Simulation summary

We ran DFT (r2SCAN) on a neutral Cd-on-Hg antisite in trigonal Mg3Cd2HgTe6 (space group P3m1, no. 156) (48-atom cell, from the pure elements) and found that its formation energy is -0.75 eV.
We ran MACE-MPA-0 (machine-learned potential) on a neutral vacancy on the N sublattice (next to 1 Nb, 1 Ta and 4 Zr) in orthorhombic ordered ZrTa0.25Nb0.75N2 (space group Amm2, no. 38) (32-atom cell, from the pure elements) and found that its formation energy is 2.39 eV.